Simulation summary

With r²SCAN+rVV10, we obtain for the band of the bend of CH bonded to two C and Ir (mixed with the skeletal bend at CH bonded to two C and Ir; the 6th highest in wavenumber of 6 such; one mode per cell) at the reacting site after the step Pt(MeCp)Me3 → Pt(MeCp)Me2* + Me* on bare Ir(111) (1.0 nm² cell) (remark: such values missed their lab check in r2SCAN+rVV10; other bonds also changed, which the equation doesn't show; the product may have lower forms) a harmonic vibrational frequency of 610 cm⁻¹. Calculations on the aqueous acid hydrolysis with H3O⁺ of the Sc–O bond of Sc(OH)2(H2O)–OSi(OH)3 (cluster model of Sc silicate) (3 additional explicit water molecules, 1 M etchant, hydrolysis) with r²SCAN-D4/SMD//B3LYP-D4 (remark: this method missed its lab check; includes the metal's uptake of water; the metal may hold too few waters; forms with a further bridge, which can be much lower, were left out) yield a free energy of the pre-reaction complex with respect to the isolated reactants at 25 °C of -75.9 kJ mol⁻¹, an activation free energy ΔG‡ for breaking the Sc-O bond at 25 °C (referenced to infinitely separated reactants) of -26.2 kJ mol⁻¹ and a Gibbs free energy change from the separated reactants to the product complex at 25 °C of -61.6 kJ mol⁻¹.